DFT results

crystal, case, theory, remark, result
gas-phase reaction RhCl(CO)2 + NH3 → Rh(NH2)(CO)2 + HCl, -, PBE0-D3(BJ), not checked against measurements, 298 K reaction enthalpy 84.7 kJ mol⁻¹; reaction entropy at 298 K and 1 bar -6 J/(mol K)
gas-phase reaction Zn(OiPr)2 + NH3 → Zn(NH2)(OiPr) + iPrOH, -, CCSD(T)//PBE0-D3(BJ), not checked against measurements, 298 K reaction enthalpy 22.5 kJ mol⁻¹
gas-phase reaction Si(CH3)3(NHSi(CH3)3) + Si(OH)(CH3)(OSiH3)2 → Si(CH3)(OSiH3)2(OSi(CH3)3) + Si(CH3)3(NH2), second reactant: a molecular model of a silanol beside a methyl; surface modeled: a low-k organosilicate, ωB97M-V//ωB97X-D3(BJ), not checked against measurements, ΔH_r(T = 298 K) -61.2 kJ mol⁻¹; reaction Gibbs energy Δ_rG at 100 °C and 1 bar -57.0 kJ mol⁻¹; reaction Gibbs energy Δ_rG at 200 °C and 1 bar -55.9 kJ mol⁻¹; reaction Gibbs energy Δ_rG at 300 °C and 1 bar -54.8 kJ mol⁻¹; reaction Gibbs energy Δ_rG at 400 °C and 1 bar -53.7 kJ mol⁻¹
gas-phase reaction Al(hfac)Cl2 → AlCl2 + hfac, hfac: hexafluoroacetylacetonate, ωB97M(2)//PBE0-D3(BJ), not checked against measurements, ΔH_r(T = 298 K) 573.4 kJ mol⁻¹